Calculations on the elementary step CH2C(O)CHC(O)O* + * → CH2C(O)CHCO* + O* on Rh(100) with rev-vdW-DF2 (remark: not checked against measurements) yield a reaction energy E_rxn, non-interacting separate adsorbates of -0.13 eV.
Calculations on the elementary step CH3CH2CH2C* + * → CH3CH2CHC* + H* on Ir(100) with r2SCAN+rVV10//rev-vdW-DF2 (remark: not checked against measurements) yield a reaction energy E_rxn, non-interacting separate adsorbates of -0.18 eV.